Computed values

According to rev-vdW-DF2, an ordered monolayer of the phosphonic acid C4H11O3P (R-PO(OH)2 → RPO3H* + H*, R = butyl, H* on a surface anion) on bare RuO2(110) (5.1 molecules per nm², 2 per cell) (remark: this kind of calculation missed its lab check; r2SCAN+rVV10's magnetism here may be an artefact; such changes were mostly too negative; not every molecule is bonded to the surface; a proton has passed between the heads, so the equation gives their average form; without spin, though the layer may be magnetic) has a work function change upon coating of -0.58 eV.